Computed values

Calculations on monoclinic C₇H₄NO₄Rh (P2₁/c, no. 14) with r²SCAN+rVV10 yield a formation energy of -0.33 eV per atom.
With r²SCAN+rVV10, we obtain for orthorhombic Br3 Ce1 F1 (Pmma, no. 51) a hole density of states mass of 3.6 m_e, an effective density of valence states at 300 K of 1.7e+20 per cm³ and a distance to the next valence band of 0.18 eV.
With r²SCAN+U, we obtain for Cs2VOF4·H2O (C2/c) a formation energy of -2.51 eV per atom.
With r2SCAN, we obtain for cubic In3 O12 Sb5 (I4̄3m, no. 217) a mean Bader charge (In) of 2.02 e, a mean Bader charge (Sb) of 1.91 e and a mean Bader charge (O) of -1.30 e.
With r2SCAN, we obtain for tetragonal B2 Co5 Fe1 Zn2 (P4/mbm, no. 127) a volume of 10.2 Å³ per atom.
With r2SCAN, we obtain for Li3AgSe2 (Ibam) a formation energy of -1.09 eV per atom.
Calculations on orthorhombic Am1 B1 S3 (Pna2₁, no. 33) with r2SCAN yield a net magnetic moment of 1.20 μB per atom.
Calculations on trigonal Ba1 Cl6 Pb2 (P3̄1m, no. 162) with HSE06 yield a computed band gap of 4.56 eV.